{"formula": "monoclinic hafnium oxide", "case": "C–La defect pair (C_O–La_Hf), on the O site with 3 Hf neighbours at a mean 2.08 Å, net spin 2 μB at charge +1 and 1 μB at charge 0, in a metastable form at charge 0", "xc": "DFT-r2SCAN", "remark": "it has rearranged away from the named sites; one charge is never the lowest (negative U); such energies were too low in their lab check", "vertical photoluminescence energy for electron capture at charge +1 [eV]": 1.27, "vertical excitation energy from the defect level to the CBM, initial charge state 0 [eV]": 3.44}
{"formula": "β-silicon nitride", "case": "C–vacancy defect pair (C_Si–V_N), on the N site with 3 Si neighbours at a mean 1.74 Å, net spin 1 μB at charge -2 and 0 μB at charge -3, in a metastable form at charge -2", "xc": "DFT-r2SCAN", "remark": "it has rearranged away from the named sites; the same atoms are lower as another defect; such energies were too low in their lab check", "vertical photoluminescence energy for electron capture at charge -2 [eV]": 0.83, "vertical excitation energy from the defect level to the CBM, initial charge state -3 [eV]": 3.02, "Eem for hole capture at q = -3 (vertical, if radiative) [eV]": 1.96, "E_abs for hole photoemission to the valence band from q = -2 (vertical) [eV]": 4.16}
{"formula": "wurtzite AlN", "sg": "P63mc", "case": "Pt on Al's site, net spin 1 μB at charge +2 and 2 μB at charge +1", "xc": "DFT-HSE06", "remark": "such energies were too low in their lab check", "vertical photoluminescence energy for electron capture at charge +2 [eV]": 4.25, "vertical excitation energy from the defect level to the CBM, initial charge state +1 [eV]": 5.54, "Eem for hole capture at q = +1 (vertical, if radiative) [eV]": 0.06, "E_abs for hole photoemission to the valence band from q = +2 (vertical) [eV]": 1.35}
{"formula": "4H-silicon carbide", "sg": "P6_3mc, hexagonal", "case": "S–C defect pair (S_C–C_i), on the hexagonal site of C, net spin 0 μB at charge +2 and 1 μB at charge +1", "xc": "HISS", "remark": "it has rearranged away from the named sites; the pair isn't bound at some charges; such values missed their lab check", "vertical photoluminescence energy for electron capture at charge +2 [eV]": 1.60, "vertical excitation energy from the defect level to the CBM, initial charge state +1 [eV]": 3.22, "Eem for hole capture at q = +1 (vertical, if radiative) [eV]": 0.46, "E_abs for hole photoemission to the valence band from q = +2 (vertical) [eV]": 2.08}
{"formula": "rutile SnO2", "sg": "P42/mnm", "case": "Ru on Sn's site, net spin 3 μB at charge +1 and 2 μB at charge 0", "xc": "DFT-r2SCAN", "remark": "such energies were too low in their lab check", "vertical photoluminescence energy for electron capture at charge +1 [eV]": 0.33, "vertical excitation energy from the defect level to the CBM, initial charge state 0 [eV]": 1.56, "Eem for hole capture at q = 0 (vertical, if radiative) [eV]": 0.22, "E_abs for hole photoemission to the valence band from q = +1 (vertical) [eV]": 1.44}
{"formula": "cubic yttrium oxide", "sg": "Ia-3, cubic", "case": "O self-interstitial (O_i), net spin 1 μB at charge -1 and 0 μB at charge -2", "xc": "DFT-HSE06", "remark": "one charge is never the lowest (negative U); the host also self-traps holes; such energies were too low in their lab check", "Eem for hole capture at q = -2 (vertical, if radiative) [eV]": 0.41, "E_abs for hole photoemission to the valence band from q = -1 (vertical) [eV]": 3.35}
{"formula": "bixbyite In2O3", "sg": "Ia-3", "case": "Hg on In's site, on the In site with 6 O neighbours at a mean 2.19 Å, net spin 0 μB at charge +1 and 1 μB at charge 0", "xc": "DFT-HSE06", "remark": "such energies were too low in their lab check", "vertical photoluminescence energy for electron capture at charge +1 [eV]": 0.69, "vertical excitation energy from the defect level to the CBM, initial charge state 0 [eV]": 2.55}
{"formula": "wurtzite GaN", "sg": "P63mc", "case": "As on N's site next to interstitial N, net spin 1 μB at charge +2 and 0 μB at charge +1", "xc": "DFT-HSE06", "remark": "it has rearranged away from the named sites; one charge is never the lowest (negative U); the pair isn't bound at some charges; such energies were too low in their lab check", "vertical photoluminescence energy for electron capture at charge +2 [eV]": 1.40, "vertical excitation energy from the defect level to the CBM, initial charge state +1 [eV]": 2.67, "Eem for hole capture at q = +1 (vertical, if radiative) [eV]": 0.54, "E_abs for hole photoemission to the valence band from q = +2 (vertical) [eV]": 1.81}